1. ZnCoLa [No. 187]: r²SCAN+SOC (remark: doubtful: a missing or small moment may come from starting with too little spin, or none) density of states within about 0.2 eV of the Fermi level 0.781 states/eV per atom
2. Zr₂Hf₃S₆Se₄ [No. 156]: HSE06+D3(BJ) volume 22.3 Å³/atom
3. ScNaH₄ [No. 63]: r²SCAN mean electron effective mass 1.17 m_e
4. Bi₃SbS₄Br₄ [No. 1], -1.2% isotropic strain within the (100) plane: HSE06+D3(BJ) volume 25.9 Å³/atom
5. BaPd2P2 [I4/mmm]: optB88-vdW formation energy -0.77 eV/atom
6. Pb₃Be₂S₃Se₂ [No. 166]: PBEsol density of states within about 0.2 eV of the Fermi level 0.138 states/eV per atom
7. GaAlMn₂LaB [No. 99]: SevenNet-0 (machine-learned potential) (remark: without LO-TO splitting) highest zone-center phonon frequency 595 cm-1
8. CuO [F-43m], +1.2% uniaxial strain along [110]: MS2 calculated band gap 0.00 eV
9. Al₈PdTi₂ [No. 123]: r²SCAN lattice constant a 4.074 Å, lattice constant c 10.59 Å, density 3.950 g/cm³, mean distance to the nearest neighbour 2.655 Å
10. Cu₂NiPt [No. 123]: PBEsol phonon-limited resistivity at 300 K 6.6 μΩ cm
11. thoreaulite (Ta₂SnO₆): optB88-vdW (remark: doubtful: it includes the strain energy of another functional's geometry) formation energy -2.82 eV/atom
12. Ca₄ClF₇ [No. 6]: PBEsol highest zone-centre vibration of the computed cell 414.8 cm⁻¹